- Bi2Sb2Se2STe3, sheet: hybrid DFT (HSE06) (remark: doubtful: it includes the strain energy of another functional's geometry) energy of mixing from Bi2Sb2Se3Te3 and Bi2Sb2S3Te3 as such sheets -1.995 meV/atom